When BiSb2Te4 (space group R-3m) is calculated with r²SCAN, intrinsic part, bands filled at 300 K, the spin Hall conductivity in r2SCAN with the spin along its own flow is 13 ħ/e S/cm and the spin Hall conductivity in r2SCAN is 134 ħ/e S/cm.
We ran r²SCAN, intrinsic part, bands filled at 300 K on ScTa4C4 (space group I4/m) and found that its spin Hall conductivity in r2SCAN with the spin along its own flow is 302 ħ/e S/cm and its spin Hall conductivity in r2SCAN is -538 ħ/e S/cm.
We ran r²SCAN, intrinsic part, bands filled at 300 K on Pb4Bi (space group R-3m) and found that its spin Hall conductivity in r2SCAN with the spin along its own flow is 17 ħ/e S/cm and its spin Hall conductivity in r2SCAN is 95 ħ/e S/cm.
When Hf4CO (space group P21/c) is calculated with r²SCAN, intrinsic part, bands filled at 300 K, the spin Hall conductivity in r2SCAN with the spin along its own flow is 189 ħ/e S/cm and the spin Hall conductivity in r2SCAN is -222 ħ/e S/cm.